Calculated properties

Formula	Space group	System	Theory	Remark	Frequency of the lowest Γ-point optical mode (negative values denote imaginary frequencies) [cm-1]
Pd$_{6}$PtFe	P4/mmm, tetragonal	-	EAM (force field)	-	96.33
Pd$_{5}$Sr	P6/mmm, hexagonal	-	LDA	-	65.01
PbCdSi$_{2}$O$_{7}$	C2, monoclinic	-	SevenNet-0 (machine-learned potential)	-	52.23
BiPSTe2	R3m	-	LDA	-	38.83
InS	P-6m2	on the lattice of InSe	PBE+D3(BJ)	-	13.72
TiRuIr2O8	Pmmm	-	MACE-MPA-0 (machine-learned potential)	-	-203.6
Fe$_{3}$Mn	Pm$\bar{3}$m, cubic	(001) in-plane biaxial strain of +1%	PBEsol	doubtful	147.3
HgCdTe$_{2}$	P3m1, trigonal	-	Stillinger-Weber (force field)	-	45.31
AgNa7O4	R-3m	-	PBEsol	-	-85.19
3C-SiC	-	(001) in-plane biaxial strain of +1.5%	PBEsol	-	766.4
Zn$_{2}$Ni$_{2}$SbAs	P4mm, tetragonal	uniaxial strain ε = -1.5% along [001]	PET-OMat-S (machine-learned potential)	-	83.18
AlY$_{2}$ScN$_{4}$	Cmmm, orthorhombic	-	r²SCAN	-	-215.2